Simulation summary

r²SCAN predicts that interstitial Re in TaN (P-6m2) (remark: not checked against measurements) has a Re defect formation energy (reference: elemental bulk Re) of 13.96 eV.

r2SCAN+rVV10 on rescaled r2SCAN geometries gives interstitial O in Re (P63/mmc) (most stable site, O next to 4 Re, O taken from O2 gas) (remark: the same calculation in r2SCAN missed its lab check on heats of solution) a solution energy E_sol excluding zero-point energy of -0.04 eV and a solution energy including r2SCAN zero-point energy of 0.04 eV.

r²SCAN predicts that Fe_Al in Al1 Sc1 (Pm-3m, No. 221) (remark: not checked against measurements) has a dissolution energy of Fe with elemental bulk Fe and Al as reference states of 0.64 eV.

r2SCAN+rVV10 on rescaled r2SCAN geometries gives the V_Si–S complex in Si2 W1 (I4/mmm, No. 139) (S next to 5 W and 9 Si, including the vacancy's formation, S taken from S2 gas, removed Si referred to the pure element) (remark: not checked against measurements; vacancy energies converge slowly with the cell's size in this crystal) a solution energy E_sol excluding zero-point energy of 1.31 eV and a solution energy including r2SCAN zero-point energy of 1.34 eV.

PBEsol on r2SCAN geometries predicts that Ca on Ti's site in RuTi (Pm-3m) (remark: not checked against measurements; may not be converged with the cell's size) has a dissolution energy of Ca with elemental bulk Ca and Ti as reference states of 2.81 eV.

optB86b-vdW on r2SCAN geometries predicts that K_Si in Mo3 Si1 (Pm-3n, No. 223) (rich limits set by the pure elements or spontaneous vacancies, ignoring other compounds) (remark: not checked against measurements) has a K impurity formation energy in the Mo-rich limit, referenced to bulk K of 7.25 eV and a K impurity formation energy in the Si-rich limit, referenced to bulk K of 8.48 eV.

r²SCAN gives Pt_i in amorphous Ta40W35Si25 (relaxed from the largest voids, mean over sites) (remark: not checked against measurements; a learned potential made the glass; the glass settled further at some sites) a formation energy in the Pt-rich limit (bulk Pt reference) of -0.37 eV.

PBEsol on r2SCAN geometries gives Sn on Hf's site in HfC (Fm-3m) (rich limits set by the pure elements or spontaneous vacancies, ignoring other compounds) (remark: not checked against measurements) a Sn impurity formation energy in the Hf-rich limit, referenced to bulk Sn of 5.27 eV and a Sn impurity formation energy in the C-rich limit, referenced to bulk Sn of 4.05 eV.

RPBE on r2SCAN geometries gives Re_Cu in Al2 Cu1 (I4/mcm, No. 140) (rich limits set by the pure elements or spontaneous vacancies, ignoring other compounds) (remark: not checked against measurements) a Re impurity formation energy in the Cu-rich limit, referenced to bulk Re of 0.49 eV and a Re impurity formation energy in the Al-rich limit, referenced to bulk Re of 0.04 eV.

RPBE on r2SCAN geometries gives B_i in amorphous TiB2 (relaxed from the largest voids, mean over sites) (remark: not checked against measurements; a learned potential made the glass; the glass settled further at some sites) a formation energy in the B-rich limit (bulk B reference) of -0.27 eV.

PBEsol on r2SCAN geometries predicts that Hf interstitial in hydrogenated amorphous silicon nitride (a-SiN:H, 20 at.% H) (charge 0, mean over cells' lowest sites) (remark: not checked against measurements; the glass is a bond-switching model; the glass settled further in some cells) has a formation energy in the Hf-rich limit (bulk Hf reference) of -0.63 eV and a solution energy relative to an isolated Hf atom of -7.69 eV.

HSE06 on r2SCAN geometries predicts that an extra Ru atom in amorphous WO3 (charge +1, Fermi level at mid-gap, mean over cells' lowest sites) (remark: not checked against measurements; a learned potential made the glass; charge or spin leaves the guest in some cells; an electronic state is unsure; the glass settled further in some cells; this method may prefer other sites) has a solution energy relative to an isolated Ru atom of -5.70 eV.

RPBE on rescaled r2SCAN geometries predicts that the V_C–B complex in C1 V1 (Fm-3m, No. 225) (B next to 6 V, including the vacancy's formation, B taken from B2H6 with release of H2, removed C referred to the pure element) (remark: not checked against measurements; run without spin, though r2SCAN would give the crystal moments) has a solution energy E_sol excluding zero-point energy of 0.29 eV and a solution energy including r2SCAN zero-point energy of -0.02 eV.

RPBE on r2SCAN geometries gives La on Ta's site in Ta4N5 (I4/m) (remark: not checked against measurements) a dissolution energy of La with elemental bulk La and Ta as reference states of 2.25 eV.

PBEsol on rescaled r2SCAN geometries predicts that the V_Ta–Cl complex in C1 Ta2 (P-3m1, No. 164) (Cl next to 3 Ta and 3 C, including the vacancy's formation, Cl taken from HCl with release of H2, removed Ta referred to the pure element) (remark: not checked against measurements) has a solution energy E_sol excluding zero-point energy of 4.71 eV and a solution energy including r2SCAN zero-point energy of 4.72 eV.

RPBE on r2SCAN geometries predicts that Mg_i in Mo1 Si2 (I4/mmm, No. 139) (remark: not checked against measurements; may not be converged with the cell's size; it pushes an atom of Si off its site) has a Mg defect formation energy (reference: elemental bulk Mg) of 5.69 eV.

RPBE on r2SCAN geometries predicts that Al_i in B2 Hf1 (P6/mmm, No. 191) (remark: not checked against measurements; may not be converged with the cell's size; it pushes an atom of B off its site) has an Al defect formation energy (reference: elemental bulk Al) of 8.85 eV.

RPBE on r2SCAN geometries predicts that interstitial In in IrSi (Pnma) (remark: not checked against measurements; it pushes an atom of Ir off its site) has an In defect formation energy (reference: elemental bulk In) of 2.79 eV.

r2SCAN+rVV10 gives one H2O molecule in amorphous phase of LaAlO3 (at one cell's lowest site, centred 2.28 Å from the nearest atom of the undisturbed glass, closest contact H to O 1.51 Å) (remark: not checked against measurements; a learned potential made the glass; for the intact gas, which may also react with the glass; a structure isn't fully relaxed) an incorporation energy relative to the isolated gas species (negative if bound) of -1.20 eV and a ZPE correction to E_sol of 0.09 eV.

HSE06 on r2SCAN geometries predicts that an interstitial W atom in amorphous hydrogenated silicon carbonitride, a-SiCN:H, containing 21 at.% H (charge 0, mean over cells' lowest sites) (remark: not checked against measurements; the glass is a bond-switching model; the guest binds to a flaw of the glass in some cells; the glass settled further in some cells) has a solution energy relative to an isolated W atom of -6.48 eV.

r²SCAN gives Ga_Ta in C1 Ta1 (Fm-3m, No. 225) (rich limits set by the pure elements or spontaneous vacancies, ignoring other compounds) (remark: not checked against measurements) a Ga impurity formation energy in the Ta-rich limit, referenced to bulk Ga of 2.94 eV and a Ga impurity formation energy in the C-rich limit, referenced to bulk Ga of 2.31 eV.

optB86b-vdW on r2SCAN geometries gives Si_Pt in Al2 Pt1 (Fm-3m, No. 225) (rich limits set by the pure elements or spontaneous vacancies, ignoring other compounds) (remark: not checked against measurements) a Si impurity formation energy in the Pt-rich limit, referenced to bulk Si of 1.98 eV and a Si impurity formation energy in the Al-rich limit, referenced to bulk Si of -0.68 eV.

PBEsol on r2SCAN geometries predicts that Sc_Ti in N1 Ti1 (Fm-3m, No. 225) (remark: not checked against measurements) has a dissolution energy of Sc with elemental bulk Sc and Ti as reference states of -0.22 eV.

r²SCAN gives Ir on Ti's site in Ti2AlC (P63/mmc) (remark: not checked against measurements) a dissolution energy of Ir with elemental bulk Ir and Ti as reference states of 1.26 eV.